Simulation summary

OH-terminated amorphous SiO2 (4.1 OH nm⁻²), reaction O-H* + AlMe2(OiPr) → O-AlMe(OiPr)* + CH4 (AlMe2(OiPr) = isopropoxodimethylaluminium) at a full inhibitor layer of (dimethylamino)trimethylsilane (bound by SiMe3(NMe2) + H* → SiC3H9* + C2H7N; 2.8 per nm²), 1.45 nm² cell by optB88-vdW//r2SCAN+rVV10 (remark: not checked against measurements; one patch of a glass that a learned potential made; the slab has a lower form) -> transition-state energy (relative to the separated reactants) 0.21 eV, activation barrier (from the adsorbed state) 1.02 eV, shift of the transition-state energy by the inhibitor (inhibited less uninhibited surface, each at its best site) 1.35 eV, reaction energy (from the separated reactants to the adsorbed products) -2.32 eV, reaction energy (from the separated reactants to the separated products) -2.09 eV
a-Si3N4 with an areal density of 4.3 per nm² for NH2 and 4.3 per nm² for NH, reaction N-H* + MoF6 → N-MoF5* + HF at a full inhibitor layer of acetic acid (bound by AcOH + NH2* → C2H3O2* + NH3; 4.3 per nm²), 1.16 nm² cell by r2SCAN+rVV10 (remark: not checked against measurements; its edge-sharing tetrahedra may be unusually reactive; one patch of a glass that a learned potential made; the slab has a lower form) -> transition-state energy (relative to the separated reactants) 0.43 eV, activation barrier (from the adsorbed state) 1.02 eV, shift of the transition-state energy by the inhibitor (inhibited less uninhibited surface, each at its best site) 1.07 eV, reaction energy (from the separated reactants to the adsorbed products) -0.81 eV, reaction energy (from the separated reactants to the separated products) -0.24 eV